Calculated properties

Calculations on Y6ScAlN8 (P2/m) with DFT (r2SCAN) yield a mean bond length between the Al site and its 6 nearest neighbours of 2.266 angstrom.